Pbca Hf₀.₅Zr₀.₅O₂ doped with V on 12.5% of cation sites, charge-compensated by vacancies on 3.12% of cation sites, zero stress, one Zr₁₄Hf₁₃V₄O₆₄ special quasirandom structure (SQS)
functional: r²SCAN
remark: not checked against measurements
theoretical bandgap energy (counting any defect levels): 1.99 eV

HfO₂:(Sc,F) in the polar Pca2₁ phase, 3.12% cation-site Sc and 1.56% anion-site F, zero external stress, single Hf₃₁ScO₆₃F SQS cell, concerted ferroelectric switching via tetragonal geometry
functional: HSE06 on r2SCAN+rVV10 geometries
theoretical bandgap energy (at the transition state): 6.39 eV

wurtzite Ga0.75Sc0.25N with B on 12.5% of the cation sites, stress-free, one quasi-random Ga30Sc12B6N48 cell
functional: HSE06 on r2SCAN+rVV10 geometries
remark: this method missed its lab check
theoretical bandgap energy (counting any defect levels): 3.11 eV

TiO₂ in the rutile structure, monoclinic Cc film, (111) orientation, biaxial strain of +3%
functional: r2SCAN+rVV10
remark: not checked against measurements
theoretical bandgap energy: 2.33 eV

wurtzite Al₀.₆₇Sc₀.₃₃N alloyed with B at 16.7% of the cation sites, (0001) film under -3% biaxial strain, one quasirandom Al₂₄Sc₁₆B₈N₄₈ supercell, lowest of the unconstrained polarization-reversal paths found, 48 f.u. reversed
functional: HSE06 on r2SCAN+rVV10 geometries
theoretical bandgap energy (at the transition state): 3.35 eV

monoclinic (P21/c) HfO2 with Zr on 50% of the cation sites, with the dopants filling adjacent cation planes in turn, normal to the polar phase's b axis, stress-free, Hf16Zr16O64 cell
functional: HSE06 on r2SCAN+rVV10 geometries
theoretical bandgap energy (counting any defect levels): 5.43 eV

AbA BcB AbA BaB AcA polytype of 5-layer WS₂, site order: bottom to top, uppercase = anion
functional: HSE06 on r2SCAN+rVV10 geometries
remark: not checked against measurements
theoretical bandgap energy: 1.70 eV

Zn/Hf co-substituted AlN in the layered hexagonal phase, kept flat, with cation-site fractions of 4.17% and 4.17%, respectively, zero stress, one Al₄₄Zn₂Hf₂N₄₈ special quasirandom structure (SQS)
functional: GGA-PBEsol
remark: the same calculation in HSE06 missed its lab check
theoretical bandgap energy (counting any defect levels): 2.98 eV

brookite TiO2 with 1 Ba for Ti and 1 O vacancy in 8 formula units, lowest arrangement found, stress-free, space group P1
functional: HSE06 on r2SCAN+rVV10 geometries
remark: not checked against measurements; the brookite cell is probably only metastable; the brookite cell is partly reconstructed; the brookite cell's phonons weren't tested
theoretical bandgap energy: 4.16 eV

La,Al-codoped polar orthorhombic (Pca2_1) ZrO₂ with La on 3.12% and Al on 3.12% of the cation sites and compensating vacancies on 1.56% of the O sites, zero stress, one Zr₃₀LaAlO₆₃ special quasirandom structure (SQS)
functional: GGA-PBEsol
remark: not checked against measurements
theoretical bandgap energy (counting any defect levels): 3.43 eV

Hf₀.₅Zr₀.₅O₂ in the polar orthorhombic phase (space group Pca2_1, No. 29) with uncompensated V_O on 1.56% of O sites, zero stress, one Hf₁₆Zr₁₆O₆₃ special quasirandom structure (SQS)
functional: HSE06 on r2SCAN+rVV10 geometries
remark: not checked against measurements
theoretical bandgap energy (counting any defect levels): 2.42 eV

P42/nmc Hf₀.₅Zr₀.₅O₂ containing 12.5 cation% La, 6.25 cation% Ce and compensating vacancies on 3.12% of O sites, zero stress, one Hf₁₃Zr₁₃La₄Ce₂O₆₂ special quasirandom structure (SQS)
functional: GGA-PBEsol
remark: not checked against measurements; the tetragonal cell is distorted, and is tetragonal only on average
theoretical bandgap energy (counting any defect levels): 1.77 eV

wurtzite AlN with Sb on 16.7% of the cation sites, stress-free, one quasi-random Al40Sb8N48 cell
functional: HSE06 on r2SCAN+rVV10 geometries
remark: this method missed its lab check
theoretical bandgap energy (counting any defect levels): 1.10 eV

La,Gd-codoped polar orthorhombic (Pca2_1) HfO₂ with La on 3.12% and Gd on 3.12% of the cation sites and compensating vacancies on 1.56% of the O sites, zero stress, one Hf₃₀LaGdO₆₃ special quasirandom structure (SQS)
functional: HSE
remark: not checked against measurements; 4f levels left out
theoretical bandgap energy (counting any defect levels): 5.06 eV

anatase TiO₂:Zn (1 Zn replacing Ti, 1 O vacancy, 12-formula-unit cell), stress-free Cm structure, most stable atomic arrangement found
functional: HSE06 on r2SCAN+rVV10 geometries
remark: not checked against measurements
theoretical bandgap energy: 4.08 eV

antipolar orthorhombic ZrO₂ (space group Pbca) with substitutional tin at 6.25% of cation sites and charge-uncompensated vacancies at 1.56% of O sites, zero stress, one Zr₃₀Sn₂O₆₃ special quasirandom structure (SQS)
functional: HSE06 on r2SCAN+rVV10 geometries
remark: not checked against measurements
theoretical bandgap energy (counting any defect levels): 3.44 eV

monoclinic (P21/c) ZrO2 with Ti on 3.12% of the cation sites, stress-free, one quasi-random Zr31TiO64 cell
functional: HSE06 on r2SCAN+rVV10 geometries
remark: not checked against measurements
theoretical bandgap energy (counting any defect levels): 4.68 eV

polar orthorhombic Pca2_1 phase of ZrO₂ with 12.5% of its cations replaced by Y plane by plane in adjacent planes normal to its a axis and 3.12% of its O sites vacant for charge compensation, variable-cell relaxation to zero stress, Zr₂₈Y₄O₆₂ supercell
functional: HSE
remark: not checked against measurements; the polar phase is strongly distorted
theoretical bandgap energy (counting any defect levels): 5.41 eV

rutile TiO₂ with 1 Ti replaced by Bi and 1 interstitial hydrogen in a supercell of 8 formula units, stress-free P1 structure, lowest-energy arrangement identified
functional: HSE06 on r2SCAN+rVV10 geometries
remark: not checked against measurements
theoretical bandgap energy: 2.79 eV

noncentrosymmetric orthorhombic Pca2₁ polymorph of HfO₂, (101) film, biaxial strain ε = -1%, uniform switching, spacer layer becoming polar and polar layer becoming spacer
functional: HSE06 on r2SCAN+rVV10 geometries
theoretical bandgap energy (at the transition state): 6.46 eV

Nd-doped tetragonal (P42/nmc) HfO₂ with Nd on 6.25% of cation sites and compensating vacancies on 1.56% of O sites, in-plane lattice fixed to the polar phase's (001) plane at -2% biaxial strain, most stable orientation of this phase, one Hf₃₀Nd₂O₆₃ special quasirandom structure
functional: r2SCAN+rVV10
remark: not checked against measurements; the tetragonal cell is distorted, and is tetragonal only on average; 4f levels left out
theoretical bandgap energy (counting any defect levels): 4.77 eV

Zn-substituted wurtzite Al₀.₆₇Sc₀.₃₃N, 6.25% on cation sites, with 2.08% of N sites vacant to compensate, zero stress, one Al₂₉Sc₁₆Zn₃N₄₇ special quasirandom structure (SQS)
functional: HSE06 on r2SCAN+rVV10 geometries
remark: this method missed its lab check
theoretical bandgap energy (counting any defect levels): 2.49 eV

wurtzite Al₀.₇₅Sc₀.₂₅N doped with O (6.25% of anion sites), charge-compensated by cation vacancies (2.08% of cation sites), zero stress, one Al₃₅Sc₁₂N₄₅O₃ special quasirandom structure (SQS)
functional: HSE06 on r2SCAN+rVV10 geometries
remark: this method missed its lab check
theoretical bandgap energy (counting any defect levels): 4.62 eV

layered hexagonal (held flat) ZnO with Be on 4.17% of the cation sites, stress-free, one quasi-random Zn46Be2O48 cell
functional: HSE06 on r2SCAN+rVV10 geometries
remark: this method missed its lab check
theoretical bandgap energy (counting any defect levels): 2.86 eV